Crystal, Case, Method, Remark, Result
amorphous In-Ga-Zn-O (In:Ga:Zn = 1:2:1), "Ga atom (neighbours O at 1.84, 1.88, 1.88 and 1.93 Å; nearest metal Ga at 2.85 Å; 2.32 Å from the defect) at an O vacancy holding one H (charge 0; as H on metal; the missing O was bonded to 1 In and 2 Ga; nearest metals Ga at 1.8 Å, Ga at 2.3 Å, Ga at 3.1 Å, In at 3.4 Å and Ga at 3.5 Å)", LAK on r2SCAN geometries, not checked against measurements; a learned potential made the glass; the isotropic part lacks core polarization; this form is never the stable one in HSE06, isotropic ⁶⁹Ga hyperfine coupling 51.0 MHz; principal ⁶⁹Ga hyperfine value (smallest in size) 48.4 MHz; principal ⁶⁹Ga hyperfine value (middle in size) 49.3 MHz; principal ⁶⁹Ga hyperfine value (largest in size) 55.3 MHz
InAs(110) at zero adsorbate coverage, "etch step *InBr2 + Br2(g) → *InBr2-Br + Br (on 1 As), where Br is shared with In (Br2 splitting its Br-Br bond; once the site has reacted with 2 Br2), 1.57 nm² supercell", HSE06-D3(BJ)//r2SCAN+rVV10, not checked against measurements; a higher saddle may lie on the way; a lower path may exist; the saddle covers only a later part of the step; the saddle may be that of another motion, activation barrier (from the start of the path) 0.45 eV; transition-state energy (relative to the separated reactants) -1.13 eV
"hydroxylated hexagonal La2O3(0001), with 10.0 OH per nm²", "surface O atom (bonded to O and 3 La; 2.7 Å below the adsorbate-free surface's top heavy atom) beside reacted F2 (split into 2 × F (on La)), coverage 0.83 per nm²", HSE06 ΔSCF on r2SCAN+rVV10 geometries, "its lab check passed, but had no case like this; one of several forms of this termination; the surface is metastable, as it has a lower form; other products may be lower; a little less sure, as it converged slowly", "core-level O 1s binding energy (from the vacuum level of the adsorbate-free surface, calibrated to one measured line) 535.05 eV"
amorphous gallium zinc oxide with an atomic Ga:Zn ratio of 2:1, "Ga atom (bonded to 4 O; 2.99 Å from the defect) at an O vacancy (charge +2; the missing O was bonded to 2 Ga and 1 Zn; nearest metals Zn at 1.9 Å, Ga at 1.9 Å, Ga at 3.0 Å, Zn at 3.3 Å and Ga at 3.5 Å)", r2SCAN, such values missed their lab check; a learned potential made the glass, quadrupole coupling C_Q of ⁷¹Ga 16.4 MHz; field-gradient asymmetry η 0.82